r2SCAN+rVV10 run on Si(110), with one H on each top Si atom, etch step (*Si)SiF3 + HF(g) + NH3(g) → *SiH + NH3(g) + SiF4(g) (HF breaking the last Si-Si back bond, with NH3 as the proton's relay; once the site has reacted with 2 HF), 1.25 nm² cell (remark: this method missed its lab check on barriers) finished: activation barrier (from an intermediate) = 0.47 eV, E(TS) − E(separated reactants) = -0.49 eV, overall activation barrier including desorption (largest uphill energy difference from any state to a later one) = 0.47 eV
optB88-vdW//r2SCAN+rVV10 run on a-HfO2 slab with 6.7 surface OH per nm², reaction C6H9* + H* → BuCCH at a full inhibitor layer of 1-hexyne (bound by BuCCH + OH* → C6H9* + H2O; 5.0 per nm²), 1.19 nm² cell (remark: r2SCAN+rVV10 missed its lab check on layers' densities and losses; one patch of a glass that a learned potential made; the reference surface relaxed to a lower form) finished: E_a = 0.61 eV, reaction energy ΔE, products in the adsorbed state = -0.16 eV, energy change of reaction, with the gaseous product released from the surface = 0.59 eV, by-product desorption energy = 0.75 eV
HSE06-D3(BJ)//r2SCAN+rVV10 with a ωB97M-V cluster correction run on low-cristobalite SiO2(101) carrying 4.9 single silanol (≡Si–OH) sites per nm², etch step (*O)3Ge(OH) + HF(g) + H2O(g) → (*O)3GeF + H2O(g) + H2O(g) (HF replacing OH, with H2O as the proton's relay; Ge in place of the reacting Si atom), 1.63 nm² cell (remark: r2SCAN+rVV10 missed its lab check on barriers; a lower path may exist) finished: activation energy from the adsorbed state = 0.81 eV, E(TS) − E(separated reactants) = -0.40 eV, reverse barrier from the adsorbed products = 0.73 eV, overall activation barrier including desorption (largest uphill energy difference from any state to a later one) = 1.11 eV
rev-vdW-DF2//r2SCAN+rVV10 run on Mo(110) with 8.0 O per nm² on its terrace, etch step *MoO2 + *O → MoO3(g) (the Mo is an adatom, and takes O from the terrace), 1.12 nm² cell (remark: not checked against measurements; a higher saddle may lie on the way; the saddle may be that of another motion) finished: E_a = 0.60 eV, reverse barrier from the adsorbed products = 0.25 eV, maximum energy climb along the path through desorption, from any state to a later one = 5.12 eV
rev-vdW-DF2//r2SCAN+rVV10 run on 2×1-reconstructed clean Ge(001), reaction GeH4(g) → GeH3* + H* (dissociative adsorption; GeH3 goes to the Ge atom and H to the Si atom) at the two atoms of one dimer (bare Ge and bare Si), 2.56 nm² cell (remark: r2SCAN+rVV10 missed its lab check on barriers) finished: activation energy from the adsorbed state = 0.48 eV, apparent activation energy (TS relative to the separated reactants) = 0.14 eV, reverse activation barrier E_a(rev) = 1.78 eV, overall barrier height, largest energy difference between any state and a later, higher one = 0.48 eV
RPBE//r2SCAN+rVV10 run on clean (0001) surface of cobalt, reaction HfCp(OMe)3 → Hf(OMe)3* + C5H5* (HfCp(OMe)3 = (cyclopentadienyl)trimethoxohafnium), 0.84 nm² cell (remark: r2SCAN+rVV10 missed its lab check on barriers; crowded by its periodic images; the saddle covers only part of the step; the saddle may be that of another motion) finished: activation barrier from the adsorbed state = 0.84 eV, apparent barrier (transition state vs. separated reactants) = 1.66 eV
ωB97M-V//r2SCAN+rVV10 run on β-phase Si3N4(0001) with surface group densities of 6.0 nm⁻² (NH2) and 6.0 nm⁻² (NH), reaction N-Hf(NMe2)3* + NH3 + NH3 → N-Hf(NH2)(NMe2)2* + HNMe2 + NH3 (co-reactant's ligand exchange; following N-H* + Hf(NMe2)4 → N-Hf(NMe2)3* + HNMe2; the grafted Hf is bonded to one NH and one NH2 of the surface), 1.50 nm² cell (remark: r2SCAN+rVV10 missed its lab check on barriers) finished: activation energy from the adsorbed state = 1.31 eV, apparent activation energy (TS relative to the separated reactants) = 0.25 eV, reverse barrier from the adsorbed products = 0.76 eV, overall barrier height, largest energy difference between any state and a later, higher one, counting desorption = 1.31 eV
RPBE//r2SCAN+rVV10 run on clean TiN(100) surface, reaction WOCl4 → WOCl3* + Cl*, 1.16 nm² cell (remark: r2SCAN+rVV10 missed its lab check on barriers) finished: activation barrier from the adsorbed state = 0.71 eV, apparent barrier (transition state vs. separated reactants) = -1.86 eV
rev-vdW-DF2//r2SCAN+rVV10 run on hydroxyl-covered α-Al2O3(0001) surface bearing 15.3 bridging OH groups nm⁻², reaction O-H* + Hf(OtBu)4 → O-Hf(OtBu)3* + tBuOH (first ligand exchange), 1.37 nm² cell (remark: r2SCAN+rVV10 missed its lab check on barriers; crowded by its periodic images) finished: activation energy from the adsorbed state = 0.34 eV, apparent activation energy (TS relative to the separated reactants) = -1.11 eV, reverse barrier from the adsorbed products = 0.53 eV
RPBE//r2SCAN+rVV10 run on 2×1-reconstructed clean Si(001), reaction SiH2Cl2(g) → SiHCl2* + H* (dissociative adsorption; SiHCl2 goes to the C atom and H to the Si atom) at the two atoms of one dimer (bare Si and bare C), 2.36 nm² cell (remark: r2SCAN+rVV10 missed its lab check on barriers) finished: activation energy from the adsorbed state = 0.06 eV, apparent activation energy (TS relative to the separated reactants) = 0.37 eV, reverse activation barrier E_a(rev) = 1.98 eV, overall barrier height, largest energy difference between any state and a later, higher one = 0.37 eV
r2SCAN+rVV10 run on AlN(10-10) passivated with NH2 on Al and H on N, one on each top-layer atom, reaction N-H* + ZrCp(NMe2)3 → N-Zr(C5H5)(NMe2)2* + HNMe2 (first ligand exchange), 0.93 nm² cell (remark: this method missed its lab check on barriers) finished: activation energy from the adsorbed state = 0.93 eV, apparent activation energy (TS relative to the separated reactants) = -0.01 eV, reverse barrier from the adsorbed products = 0.22 eV
optB88-vdW//r2SCAN+rVV10 run on clean (111) surface of copper, reaction Ta(NMe2)5 → C10H29N5Ta* + H* (by C-H scission; Ta(NMe2)5 = pentakis(dimethylamido)tantalum), 0.88 nm² cell (remark: r2SCAN+rVV10 missed its lab check on barriers; crowded by its periodic images) finished: activation barrier from the adsorbed state = 0.75 eV, apparent barrier (transition state vs. separated reactants) = -0.59 eV
r2SCAN+rVV10 run on bare NiSi(010) slab cut from the Pnma cell with b as its shortest edge, reaction aniline → C6H6N* + H* (by C-H scission), 1.13 nm² cell (remark: this method missed its lab check on barriers; the slab has a lower form) finished: activation barrier from the adsorbed state = 1.44 eV, apparent barrier (transition state vs. separated reactants) = -0.85 eV
r2SCAN+rVV10 run on F-terminated rutile SnO2(110) with terminal and bridging fluorine densities of 4.7 and 4.7 nm⁻², respectively, etch step *SnF + *O + HF(g) + H2O(g) → *SnF-F + *O-H + H2O(g) (HF splitting its H-F bond over SnF and O, with H2O as the proton's relay), 1.29 nm² cell (remark: not checked against measurements; a barrierless path may exist; a higher saddle may lie on the way; sensitive to the slab's thickness; the products lie above the transition state; the saddle covers only a later part of the step) finished: ΔE‡ relative to the initial state = 0.17 eV, energy of the transition state relative to the isolated reactants = -1.15 eV
r2SCAN+rVV10 run on W native oxide, modeled as a-WO3 with 4.1 OH/nm², reaction O-H* + MoO2Cl2 → O-MoO2Cl* + HCl, 1.46 nm² cell (remark: this method missed its lab check on barriers; a lower path may exist; one patch of a glass that a learned potential made; other bonds change too) finished: activation barrier from the adsorbed state = 0.47 eV, apparent barrier (transition state vs. separated reactants) = -0.29 eV
rev-vdW-DF2//r2SCAN+rVV10 run on W(110) with 0.9 O per nm² on its terrace, etch step *WO2 + *O → WO3(g) (the W is an adatom, and takes O from the terrace), 1.13 nm² cell (remark: not checked against measurements; a higher saddle may lie on the way) finished: E_a = 1.14 eV, reverse barrier from the adsorbed products = 0.26 eV, maximum energy climb along the path through desorption, from any state to a later one = 6.75 eV
RPBE//r2SCAN+rVV10 run on hydrogen-passivated silicon (001) 2×1 surface with one buried As atom just under the reaction site, reaction H* + H* → H2(g) (recombinative desorption) at the two atoms of one dimer (Si-H and Si-H), 2.36 nm² cell (remark: r2SCAN+rVV10 missed its lab check on barriers) finished: E_a = 2.12 eV
HSE06-D3(BJ)//r2SCAN+rVV10 run on InF3(01-12), ligand transfer F* + BCl3 → Cl* + BFCl2, which hands Cl to a top In atom (originally bonded to 6 F), 1.17 nm² cell (remark: r2SCAN+rVV10 missed its lab check on barriers; a lower path may exist; the saddle may be that of another motion) finished: activation energy from the adsorbed state = 0.17 eV, energy of the transition state relative to the isolated reactants = -0.35 eV, reverse barrier from an intermediate = 0.91 eV, maximum energy climb along the path through desorption, from any state to a later one = 0.28 eV
r2SCAN+rVV10 run on GaN(0001), with three Cl for every four top Ga atoms, etch step *GaCl2 + HF(g) → *GaCl2-F + H (on 1 N) (HF splitting its H-F bond), 1.05 nm² cell (remark: not checked against measurements; a barrierless path may exist; a higher saddle may lie on the way; the polar slab has an unscreened field; the saddle covers only a later part of the step) finished: activation energy from the adsorbed state = 1.46 eV, energy of the transition state relative to the isolated reactants = 0.94 eV, maximum energy climb along the reaction path, from any state to a later one = 1.46 eV
r2SCAN+rVV10 run on fluorinated monoclinic ZrO2(-111), with 18.0 F per nm², etch step *ZrF4 + HF(g) → *ZrF4-F + H (on 1 O) (HF splitting its H-F bond), at a site with one Zr that starts bonded to O at 1.97, O at 1.99, O at 2.24, F at 2.02, F at 2.07, F at 2.16 and F at 2.36 Å, 1.33 nm² cell (remark: not checked against measurements; the surface is metastable, as it has a lower form) finished: activation energy from the adsorbed state = 1.16 eV, E(TS) − E(separated reactants) = 0.37 eV
r2SCAN+rVV10 run on Cu2O(100) with a bridging OH density of 5.6 nm⁻², as a model of the native oxide on Cu, reaction [C6H6N]* + MoCl5 → Cl* + [C6H6N]MoCl4 at a full inhibitor layer of aniline (bound by aniline + OH* → C6H6N* + H2O; 4.2 per nm²), 1.43 nm² cell (remark: not checked against measurements; a surface atom is drawn up, over an unknown barrier; from a constrained structure, not a true saddle; its electronic state is in doubt; the adsorbed precursor is ionized, so this holds only at about one per cell) finished: activation barrier from the adsorbed state = 1.94 eV
RPBE//r2SCAN+rVV10 run on Ge(111):H (1 H per top Ge), etch step (*Ge)3GeF + HF(g) + H2O(g) → (*Ge)2GeF2 + *GeH + H2O(g) (HF breaking the Ge-Ge back bond, with H2O as the proton's relay), 1.25 nm² cell (remark: r2SCAN+rVV10 missed its lab check on barriers) finished: activation energy from the adsorbed state = 2.59 eV, E(TS) − E(separated reactants) = 2.15 eV, reverse barrier from the adsorbed products = 1.44 eV
ωB97M-V//r2SCAN+rVV10 run on amorphous Ta2O5 with 4.7 OH per nm², reaction BuSH → SBu* + H* (by S-H scission; BuSH = butanethiol), 1.27 nm² cell (remark: r2SCAN+rVV10 missed its lab check on barriers; one patch of a glass that a learned potential made; the slab has a lower form) finished: activation barrier from the adsorbed state = 0.96 eV, apparent barrier (transition state vs. separated reactants) = -0.36 eV